Formula & Symmetry & System & Functional & Remark & Result \\
\hline
BNiO$_{5}$Rh & P-1 & - & r2SCAN+U & - & rms vibrational amplitude of nickel along a single axis at T = 0 K 0.040 Å; rms vibrational amplitude of rhodium along a single axis at T = 0 K 0.029 Å; rms vibrational amplitude of boron along a single axis at T = 0 K 0.051 Å; rms vibrational amplitude of oxygen along a single axis at T = 0 K 0.051 Å \\
AgTe$_{2}$Y & P-42$_{1}$m & - & r2SCAN+rVV10 & without LO-TO splitting & highest phonon wavenumber at q = 0 (without LO–TO splitting) 165 cm^-1 \\
AsFeMg$_{2}$O$_{6}$ & R3 & - & r2SCAN+U & - & constant-volume specific heat capacity at 298 K 0.652 J/g·K \\
lutetium niobate & C2/m & p-type carriers & r2SCAN + spin-orbit coupling & The holes are so heavy that they may hop rather than move in bands, which the calculation assumes & Seebeck coefficient at 900 K and a carrier concentration of 1e+18 cm⁻³ 879 uV/K; Seebeck coefficient at 900 K and a carrier concentration of 1e+19 cm⁻³ 681 uV/K; Seebeck coefficient at 900 K and a carrier concentration of 1e+20 cm⁻³ 482 uV/K; Seebeck coefficient at 900 K and a carrier concentration of 1e+21 cm⁻³ 284 uV/K \\